Simulation summary

With r²SCAN+rVV10, we obtain for Ag4CdHf2OF12 [C2/m] a mean atomic volume of 13.9 A^3/atom. With r2SCAN, we obtain for Zn3Si2P2Se4 [I-42d] a mean atomic volume of 21.5 A^3/atom.